MACE-MPA-0 (machine-learned potential) gives Ru2NbTa (space group Pmmm) a Hill shear modulus of 61.23 GPa, a Hill-averaged Young's modulus of 167.7 GPa, a Poisson's ratio (Hill) of 0.370, a longitudinal sound speed in the polycrystalline material of 4.900 km/s, a polycrystalline transverse sound velocity of 2.229 km/s and a θ_D^el of 296.7 K.
DFT-PBE gives InPt5Si (space group P4/mmm) a cell volume per atom of 16.3 A^3/atom.